Computed values

Crystal, Symmetry, Case, Method, Remark, Result
gallium nitride (GaN), -, "vacancy on the Ga sublattice, charge -1, spin 1, about Cs symmetry, nucleus: Ga with 4 N at 1.87 to 2.01 Å, 4.68 Å from the atom with the most spin", PBEsol on HSE06 geometries, -, ⁶⁹Ga quadrupole coupling constant -24.7 MHz; net spin within the atom's Voronoi cell 0.004 electrons
"In-Ga-Zn oxide (amorphous, 5:1:3 metal atomic ratio)", -, "O atom (bonded to 3 In and 1 Zn; 3.80 Å from the defect) at an O vacancy holding two H (charge +2; as one H on metal and a hydroxyl; the missing O was bonded to 2 In and 1 Zn; nearest metals In at 2.0 Å, In at 2.1 Å, Zn at 2.3 Å, In at 3.2 Å and Zn at 3.3 Å)", LAK on r²SCAN geometries, such values missed their lab check; a learned potential made the glass, NQCC C_Q for ¹⁷O -2.24 MHz
Ru solute at the bcc Mo Σ5 (001) twist grain boundary, -, one solute atom per 0.99 nm², DFT (r2SCAN), not checked against measurements, "E_seg^FS (substitutional site in bulk Mo → as-cleaved surface site, negative = bound) -0.78 eV"
EtCpH adsorbed on Ni/Si-terminated NiSi(010) (axes b < a < c), -, EtCpH: 1-ethylcyclopentadiene, rev-vdW-DF2, -, "shortest C-Ni distance (adsorbate C, surface Ni) 2.17 Å; shortest C-Si distance (adsorbate C, surface Si) 1.93 Å; d_max(C-C) within the adsorbate 1.55 Å"
"substrate-free ZrO2 film with a thickness of 6 cation layers, cut parallel to the (001) plane of the polar Pca21 crystal", -, "polar axis c, at +3% biaxial strain, with 1 × (OH⁻ added on the positive face and H⁺ added on the negative face) per 28 Å² cell", one-shot HSE06 on r²SCAN+rVV10 orbitals and geometries, this method missed its lab check; sensitive to the arrangement of H; the k-mesh can miss a band edge, ionization energy from the bulk VBM at the positive polar surface 7.58 eV; E_vac − E_VBM(bulk) at the negative polar surface 7.09 eV
rutile MgF2, P42/mnm, Ge on Mg's site, DFT (r2SCAN), -, "unpaired electron number in the q = +2 state 0.0; unpaired electron number in the q = 0 state 0.0; unpaired electron number in the q = -1 state 1; Ge site-projected magnetic moment inside the PAW augmentation sphere, defect charge -1 0.40 μ_B"
bare TiN(100), -, "reaction [CH3O]* + Ru(EtCp)2 → EtCp* + [CH3O]Ru(EtCp) (Ru(EtCp)2 = bis(ethylcyclopentadienyl)ruthenium) at a full inhibitor layer of trimethoxy(propyl)silane (bound by Si(nPr)(OMe)3 → SiC5H13O2* + CH3O*; 1.7 per nm²), 1.78 nm² cell, gas at 10 Pa", transition-state theory on r²SCAN+rVV10, "not checked against measurements; from a constrained structure, not a true saddle; its electronic state is in doubt; with estimated vibrations", "log10 of the prefactor of the reaction from the adsorbed state in s⁻¹ at 250 °C 13.5; log10 k_fwd (k_fwd in s⁻¹, adsorbed reactant) at 250 °C -44.8"
S substituting for Al at the Σ5 (310)[001] symmetric tilt grain boundary in IrAl with the CsCl structure, -, "substituting for Al 0.7 Å from the boundary plane, one solute atom per 0.85 nm²", DFT (r2SCAN), not checked against measurements; the solute relaxes over 1 Å off that site, "solute segregation energy, referenced to a substitutional site in bulk IrAl (negative values favour segregation) -2.83 eV"
Si, -, "interstitial Mo, neutral, 1e20 defects/cm³", HSE06 (partly with r²SCAN force constants) + T-matrix and Boltzmann transport, "the same calculation in r2SCAN missed its lab check; from a small supercell, whose images affect the defect strongly", lattice thermal conductivity κL at room temperature for a boundary mean free path of 20 nm 11.9 W/(m·K); lattice thermal conductivity κL at room temperature for a boundary mean free path of 100 nm 21.0 W/(m·K); lattice thermal conductivity κL at room temperature for a boundary mean free path of 1000 nm 33.4 W/(m·K)
hafnium silicide (HfSi2), Cmcm, 0.2 at.% excess Si, RPBE + transition-state theory with r²SCAN vibrations, the same calculation in r2SCAN missed its lab check on diffusion in compounds; a lower path may exist, activation energy for net-transport (non-tracer) diffusion of Si along the c axis at 300 °C 1.17 eV; log10 of the mass-transport (non-tracer) diffusion coefficient of Si along the c axis in cm²/s at 100 °C -18.1; log10 of the mass-transport (non-tracer) diffusion coefficient of Si along the c axis in cm²/s at 300 °C -12.6; log10 of the mass-transport (non-tracer) diffusion coefficient of Si along the c axis in cm²/s at 400 °C -11.0
tetragonal (P42/nmc) HfO2 with Si on 6.25% of the cation sites, -, "clamped to the polar phase's (111) plane at +2% biaxial strain, in its own lowest orientation, one quasi-random Hf30Si2O64 cell", DFT (r2SCAN), "not checked against measurements; the tetragonal cell is distorted, and is tetragonal only on average", "shortest lattice parameter of the pseudocubic cell 5.034 Å; second-longest pseudocubic lattice parameter 5.128 Å; max(apc, bpc, cpc) 5.217 Å"
interstitial O in amorphous In-Ga-Zn oxide (In:Ga:Zn = 1:4:1), -, "at a site where it rests at charge 0 as a peroxide ion, with O bonded to In at 2.17 Å, In at 2.23 Å, and O bonded to Ga at 1.93 Å, Ga at 2.02 Å, Fermi level at the conduction band minimum, against ½O2", HSE06 (relaxed in HSE06), "a learned potential made the glass; not checked against measurements, and a related check on crystals missed; one site in one model", formation energy in charge state 0 0.97 eV; formation energy in charge state -1 0.15 eV; formation energy in charge state -2 -1.31 eV